First-principles data

At the PBEsol level, the band of the Si-O stretch of O bonded to Mo and Si (mixed with the Mo-O stretch of O bonded to Mo and Si; motion of the slab's own bonds; one mode per cell) at the reacting site after the step O-H* + MoO2Cl2 → O-MoO2Cl* + HCl on Si(111), with one OH on each top Si atom (1.2 nm² cell) (remark: not checked against measurements; an idealized termination; the product may have lower forms; rough, from few k-points) shows an infrared intensity (per cell, summed over both in-plane directions) of 4.6 km/mol.

According to PBEsol, the band of the Hf-O stretch of OH bonded to Hf (mixed with the motion of the slab's own bonds; Hf-O stretch of O bonded to Hf and Si; 2 modes per cell) at the reacting site after the step O-HfI3* + H2O → O-HfI2(OH)* + HI (earlier: HfI4 binds at O-H and loses I as HI) on alpha-cristobalite SiO2 (101) surface carrying 4.9 × 10¹⁴ single silanols/cm² (in-plane cell area of 1.6 nm²) (remark: not checked against measurements; the product may have lower forms; less sure, as it couples to atoms that were held; rough, from few k-points) has an infrared intensity (per cell, summed over both in-plane directions) of 150 km/mol.

According to PBEsol, the band of the twist of CH2 bonded to C and N (mixed with the rock of CH3 bonded to C; the lower in wavenumber of 2 such; one mode per cell) at the reacting site before the step N-Hf(NH2)(NEtMe)2* + NH3 → N-Hf(NH2)2(NEtMe)* + HNEtMe (earlier: Hf(NEtMe)4 binds at N-H and loses NEtMe as HNEtMe, then NH3 replaces the grafted group's NEtMe with NH2, releasing HNEtMe) on β-Si3N4(0001) with 6.0 NH2/nm² and 6.0 NH/nm² (in-plane cell area of 1.5 nm²) (remark: not checked against measurements; rough, from few k-points) has an infrared intensity (per cell, summed over both in-plane directions) of 3.9 km/mol.

According to PBEsol, the band of the antisymmetric Si-C stretch of CH3 bonded to Si (mixed with the rock of CH3 bonded to Si; skeletal bend at Si bonded to two C, N and O; one mode per cell) at the reacting site before the step O-H* + O-SiMe2(NMe2)* → (O)2SiMe2* + HNMe2 (earlier: SiMe2(NMe2)2 binds at O-H and loses NMe2 as HNMe2) on amorphous InGaZnO4 with a surface OH density of 6.9 nm⁻² (in-plane cell area of 1.2 nm²) (remark: not checked against measurements; one small patch, and a learned potential made the glass; rough, from few k-points) has an infrared intensity (per cell, summed over both in-plane directions) of 43 km/mol.

According to PBEsol, the band of the C-H stretch of CH bonded to two C, Ir and Pt (2 modes per cell) at the reacting site after the step Pt(MeCp)Me3 → C9H15Pt* + H* (Pt(MeCp)Me3 dissociates at a C-H bond of the ring's methyl) on clean Ir(111) surface (in-plane cell area of 1.0 nm²) (remark: not checked against measurements; the product may have lower forms) has an infrared intensity (per cell, field normal to the surface) of 0.3 km/mol.

At the PBEsol level, the band of the bend of OH bonded to two Hf (the higher in wavenumber of 2 such; one mode per cell) at the reacting site before the step O-MoF5* + H2O → O-MoF4(OH)* + HF (earlier: MoF6 binds at O-H and loses F as HF) on OH-covered monoclinic HfO2(-111) (2.3 terminal OH nm⁻², 2.3 bridging OH nm⁻²) (in-plane cell area of 1.3 nm²) (remark: not checked against measurements; other bonds also changed, which the equation doesn't show; rough, from few k-points) shows an infrared intensity (per cell, summed over both in-plane directions) of 250 km/mol.

At the r2SCAN+rVV10 level, the band of the O-H stretch of hydrogen-bonded OH bonded to two Al and Ru (the higher in wavenumber of 2 such; one mode per cell) at the reacting site after the step O-H* + RuCp2 → O-Ru(C5H5)* + CpH on hydroxylated (0001) surface of α-Al2O3 at a bridging OH coverage of 15.3 nm⁻² (in-plane cell area of 1.4 nm²) (remark: not checked against measurements; the product may have lower forms) shows an infrared intensity (per cell, field normal to the surface) of 6.6 km/mol.